Computed values

Within DFT (r2SCAN), monoclinic Mg3Hf2ZrN6 (magnesium hafnium zirconium nitride) [#12] is found to have a G_VRH of 142.7 GPa, a Hill Young's modulus EH of 345.4 GPa, a ΔE_mix vs. R-3m MgHfN2 and R-3m MgZrN2 of 1.252 meV per atom, a ν_VRH of 0.210, a polycrystalline P-wave velocity of 7.222 km s⁻¹ and an isotropic aggregate VS of 4.375 km s⁻¹. the trigonal Ba-In-Sn compound Ba2In6Sn(11-20) surface [#164] (film 13.5 angstroms in thickness) was studied in DFT (r2SCAN), where its computed energy band gap equals 0.00 eV. Sb_Bi in tetragonal Ba-Pd-Bi compound BaPd4Bi2 [#136] (1 of 8 replaced) was studied in DFT (PBEsol), where its density of states within about 0.4 eV of the Fermi energy equals 0.562 states/eV per atom. Within DFT (PBEsol), tetragonal SrRhCoAs2 (strontium rhodium cobalt arsenide) [#119] is found to have a lattice parameter along the a axis of 3.922 Å, a c-axis length of 11.96 Å, a volumetric mass density of 7.209 g/cc, a mean distance to the closest neighbouring atom of 2.548 Å and a shortest interatomic contact of 2.379 Å. the tetragonal Hf-Au-Cu compound Hf2Au3Cu(110) surface [#99] (film 9.8 angstroms in thickness) was studied in DFT (r2SCAN) (remark: doubtful), where its density of states within about 0.2 eV of the Fermi energy equals 0.304 states/eV per atom. Within BEEF-vdW, the (110) surface of TiMnRhGe [F-43m] (8.4 Å film) is found to have a largest local magnetic moment (spin contribution) of 2.806 Bohr magnetons. Within HISS, tetragonal CuZnCr4S8 (copper zinc chromium sulfide) [#119] is found to have a largest local magnetic moment (spin contribution) of 3.005 Bohr magnetons. Within PET-OMat-S (machine-learned potential), Pt_Rh (site 2 of 5) in tetragonal Cr-Fe-Rh compound CrFeRh14 [#123] (1 of 28 replaced) is found to have a substitutional energy of -0.21 eV. Within DFT (PBEsol), SrPb2F6 [Immm] (remark: doubtful) is found to have a directionally averaged hole effective mass (harmonic mean) of 2.920 m₀. Within hybrid DFT (HSE06), orthorhombic HfTa3Si2 (hafnium tantalum silicide) [#42] is found to have a density of states within about 0.2 eV of the Fermi energy of 0.436 states/eV per atom. Within hybrid DFT (HSE06), the (11-20) surface plane of trigonal Ti3VAl2N2 (titanium vanadium aluminum nitride) [#156] (film 4.4 angstroms in thickness) is found to have a density of states within about 0.2 eV of the Fermi energy of 0.306 states/eV per atom. tetragonal Rb2PBr5 [#107] was studied in mBEEF, where its directionally averaged hole effective mass (harmonic mean) equals 1.914 m₀. Within r²SCAN+D3(BJ), neutral O_i in hexagonal Pd6Cu2Ge (palladium copper germanide) [#189] (27-atom supercell, referenced to the pure elements) (remark: doubtful: it includes the strain energy of another functional's geometry) is found to have a formation enthalpy of -0.11 eV. Within MS0, the (100) surface of Co2Cu5 [Immm] (4.9 Å film) is found to have a largest local magnetic moment (spin contribution) of 1.954 Bohr magnetons. Neutral N_i in orthorhombic Au-Cu-In compound Au12CuIn3 [#38] (32-atom supercell, referenced to the pure elements) was studied in r²SCAN+D3(BJ)-ATM, where its formation enthalpy equals 2.90 eV. An ultrathin sheet of monoclinic Ti2VSe6 (titanium vanadium selenide) [#12] (thickness 1 layer) was studied in r²SCAN+D3(BJ) (remark: doubtful: it includes the strain energy of another functional's geometry), where its heat of formation equals -1.04 eV per atom. hexagonal Zr6IrSb2 (zirconium iridium antimonide) [#189] was studied in PET-OMat-S (machine-learned potential), where its single-crystal elastic constant C44 equals 61.52 GPa and its ν_VRH equals 0.302. the cubic Mg-Sc-Au compound MgScAu2(110) surface [#225] (film 14.0 angstroms in thickness) was studied in r²SCAN-L, where its density of states within about 0.2 eV of the Fermi energy equals 0.589 states/eV per atom. Mo substituting for Nb in Nb8Fe2PdSb4 [C2] (1 in 16) was studied in DFT (PBEsol), where its density of states within about 0.4 eV of the Fermi energy equals 0.811 states/eV per atom. Ga substituting for V (next to 6 Se) in Hf3V2Se9Te [P3m1] (1 in 6) was studied in rVV10, where its density of states within about 0.4 eV of the Fermi energy equals 0.355 states/eV per atom, its spin polarisation of the electronic states near the Fermi level equals 60.48 %, its total spin moment per cell equals 4.429 Bohr magnetons and its largest local magnetic moment (spin contribution) equals 1.313 Bohr magnetons. A (100)-oriented film of Mg-Rh-Zn compound MgRh2Zn2 (~14 Å thick, indexed on the ordered crystal's axes, outermost Zn replaced by In) was studied in DFT (PBEsol), where its electron work function equals 4.17 eV. Within HSE06+D3(BJ), monoclinic BiAs3S6 [#11] is found to have a computed largest eigenvalue gap in the neighborhood of the Fermi level of 1.403 eV and a computed energy gap between occupied and unoccupied states of 1.403 eV. Neutral O_i in rhombohedral Ti6VMoC4 (titanium vanadium molybdenum carbide) [#160] (24-atom simulation cell) was studied in DFT (PBEsol), where its density of states within about 0.4 eV of the Fermi energy equals 0.671 states/eV per atom. Within PET-MAD-S 1.6 (machine-learned potential), Ta2Nb2N5 [Cm] is found to have a heat of formation of -1.28 eV per atom. Within r²SCAN+rVV10, Bi_Cr in C15 NbCr2 (1 of 16 replaced) is found to have a density of states within about 0.4 eV of the Fermi energy of 0.929 states/eV per atom. monoclinic Lu-Li compound LuLi5 [#12] was studied in AM05 (remark: doubtful: it includes the strain energy of another functional's geometry), where its heat of formation equals 0.13 eV per atom. the trigonal SrSbAsO6(11-20) surface [#149] (film 5.1 angstroms in thickness) was studied in DFT (PBEsol), where its computed direct gap Eg,dir equals 2.665 eV. tetragonal CoPtNiCuAl4 [#107] was studied in DFT (PBEsol), where its V/N equals 12.6 Å3/atom. Within DFT (PBEsol), the (110) surface of Zr3Ti2Ag [P4/mmm] (8.7 Å film) is found to have an electron work function of 3.92 eV. Within DFT (r2SCAN), a neutral Cd interstitial in Li2Cd2PSb [R3m] (24-atom cell) is found to have a computed energy gap between occupied and unoccupied states of 0.000 eV. monoclinic Ca-Ga-Al compound Ca2GaAl2 [#12] was studied in DFT (PBEsol), where its V/N equals 23.5 Å3/atom. Within DFT (PBEsol), monoclinic CsMgTlTe2 (cesium magnesium thallium telluride) [#12] is found to have a computed energy band gap of 1.38 eV.